Simulation summary

formula & symmetry & system & functional & remark & result \\
\hline
Al₄SSeSi₂ & P1, No. 1 & - & DFT-r2SCAN & doubtful & hole effective mass (harmonic mean over directions) 0.471 mₑ \\
CdMg₂O₄Zn & P3m1, No. 156 & -1.2% (0001) biaxial strain & DFT-PBEsol & - & hole effective mass (harmonic mean over directions) 0.906 mₑ; E(ε) − E(0) 1.897 meV/atom; mean in-plane stress σ_∥ (positive = tensile) -1.969 GPa \\
Ge₃Se₃SnTe & Pm, No. 6 & +2.4% (001) biaxial strain & DFT-r2SCAN & - & hole effective mass (harmonic mean over directions) 0.533 mₑ \\
NaVBr6 & F-43m & - & DFT-r2SCAN & doubtful & hole effective mass (harmonic mean over directions) 1.105 mₑ \\
GeMgO₃ & P2₁/m, No. 11 & at 3 GPa & OFR2 & - & hole effective mass (harmonic mean over directions) 3.752 mₑ \\
Ge2H7N3O2 & P-1 & - & rVV10 & doubtful & hole effective mass (harmonic mean over directions) 2.585 mₑ \\
InGaS3 & P61 & -1.5% uniaxial strain along [0001] & DFT-PBEsol & - & hole effective mass (harmonic mean over directions) 1.665 mₑ; E(ε) − E(0) 0.941 meV/atom; tension-positive uniaxial stress -0.756 GPa \\
AgCs₅O₂Te & P4/mmm, No. 123 & - & DFT-r2SCAN & doubtful & hole effective mass (harmonic mean over directions) 1.755 mₑ \\
HfS₈Sn₃ & P3m1, No. 156 & lattice parameters set to TiSn₃S₈ values & rev-vdW-DF2 & - & hole effective mass (harmonic mean over directions) 1.119 mₑ \\
NaO₁₂Pb₄Ta₃ & Im-3m, No. 229 & lattice parameters set to NaBa₄Ta₃O₁₂ values & r2SCAN+rVV10 & - & hole effective mass (harmonic mean over directions) 0.611 mₑ \\
ScInS2 & P63/mmc & +1% biaxial strain in the (10-10) plane & r2SCAN+rVV10+SOC & - & hole effective mass (harmonic mean over directions) 0.295 mₑ; E(ε) − E(0) 1.605 meV/atom; mean in-plane stress σ_∥ (positive = tensile) 1.144 GPa \\
Ba₂O₁₂Pd₂SeTe & C2, No. 5 & - & r2SCAN+rVV10 & - & hole effective mass (harmonic mean over directions) 3.007 mₑ \\